SrVS3 in Cmc21; r2SCAN; E_form -1.54 eV/atom
Au3 Cd1 in Pm-3m; r2SCAN; E_form -0.15 eV/atom
Sb5Se in Imm2; r2SCAN+rVV10; E_form 0.01 eV/atom
S1 Sc2 Si1 in I4_1/amd; r2SCAN+rVV10; E_form -1.46 eV/atom
Al5 Cu5 Sc2 in P-6m2; r2SCAN; E_form -0.34 eV/atom
Ga8SbAs7 in F-43m; r2SCAN; E_form -0.41 eV/atom
Ag1 Ga2 Na1 O4 in Pc; HSE06; E_form -1.59 eV/atom
Al1 Pt1 Y4 in F-43m; r2SCAN; E_form -0.68 eV/atom
B1 Ir1 Ni1 in Fdd2; r2SCAN; E_form -0.22 eV/atom
Ca1 Nb2 O21 P6 in C2/m; r2SCAN; E_form -2.59 eV/atom
Y4BiSe2 in Cmcm; r2SCAN; E_form -1.46 eV/atom
Ca2 Cl1 Fe1 O3 in P4/nmm; r2SCAN; E_form -2.61 eV/atom
Al6 Ca4 Cr1 O16 in I-4; r2SCAN; E_form -3.13 eV/atom
Ca2In2S5 in P-3m1; r2SCAN+rVV10; E_form -1.49 eV/atom
Cl1 Dy1 O3 Sn1 in C2/m; r2SCAN+rVV10; E_form -2.70 eV/atom
Sb2 Se2 Te1 in R3m; r2SCAN+rVV10; E_form -0.23 eV/atom
Cd2 Mg1 S1 Se2 in Cmc2_1; r2SCAN; E_form -1.03 eV/atom
B1 Mo3 in Cmcm; r2SCAN; E_form -0.18 eV/atom
SrAu5Cd in I-4m2, no spin; r2SCAN; E_form -0.46 eV/atom
Mg1 N2 Ti1 in R-3m; HSE06; E_form -1.45 eV/atom
Ni2 Si2 Y1 in I4/mmm; r2SCAN+rVV10; E_form -0.89 eV/atom
zircon-type ScVO4 in I41/amd; r2SCAN; E_form -3.14 eV/atom
Be1 Cd4 Te5 in I-4; r2SCAN+rVV10; E_form -0.50 eV/atom
TiAlGe in I41/amd; r2SCAN; E_form -0.45 eV/atom